1. monoclinic cesium calcium hydride (Cs$_7$Ca$_2$H$_{11}$) (C2/m), (011) surface plane: r2SCAN+rVV10 surface energy 0.28 J/m2
2. triclinic Ge$_4$Lu$_7$O$_{20}$Tl(20$\bar{1}$) surface (P1): r2SCAN surface energy 0.78 J/m2